Simulation summary

| crystal | symmetry | system | theory | remark | ionization potential [eV] |
|---|---|---|---|---|---|
| Sn₂CaSe₃(010) | No. 12 | 12.7-Å-thick slab | DFT-LDA | - | 5.16 |
| Pd₂GeO₆ | No. 12 | ultrathin sheet, 2 ML | r²SCAN+D3(BJ)-ATM | - | 8.24 |
| ZnCd₂S₂Te(010) | No. 44 | 8.4-Å-thick slab | DFT-LDA | - | 5.40 |
| Sc₂S₃(100) | No. 70 | 3.7-Å-thick slab | r²SCAN+rVV10 | - | 6.18 |
| Au₂BrI | - | ultrathin sheet | WC | doubtful | 4.50 |
| Sr2InAs2 | Cmc21 | (100) surface, 8.6 Å film | HSE06 hybrid DFT | doubtful: this k-mesh is coarse for a metal | 3.88 |
| PH₄I | No. 129 | ultrathin sheet, 3 ML | DFT-LDA | - | 6.81 |
| CdCa₂AsSb(100) | No. 36 | 4.4-Å-thick slab | HSEsol | - | 3.96 |
| PbCa₃H₂(110) | No. 63 | 20.8-Å-thick slab | r2SCAN meta-GGA | - | 2.95 |
| VOF₃ | No. 14 | ultrathin sheet, 2 ML | DFT-LDA | - | 10.00 |
| Cd4ZnSeTe4 | R3m | (11-20) surface, 8.9 Å film | DFT (PBEsol) | - | 5.35 |
| In₃B₂PAs₄(100) | No. 44 | 7.6-Å-thick slab | HISS | - | 4.63 |
| Hg3S2Se | P3m1 | (11-20) surface, 8.4 Å film | HSEsol+SOC | doubtful: the cells may differ in a second way, such as a distortion that only some of them made, so their differences needn't come from the stated change | 6.01 |
| InBi₂S₄Cl(010) | No. 12 | 7.8-Å-thick slab | HSE06 hybrid DFT | - | 6.86 |
| hexagonal LaH₃O₃(0001) | No. 176 | 9.5-Å-thick slab | DFT (PBEsol) | - | 5.73 |
| Al₃InSb₄(010) | No. 8 | 11.1-Å-thick slab | HSE12 | - | 5.28 |